Computed values

Fe3CrV4O16 [C2] by hybrid DFT (HSE06) → calculated band gap 3.2 eV
Cu6Au5Ga [Cmmm] by DFT (r2SCAN) → formation enthalpy -0.1 eV/atom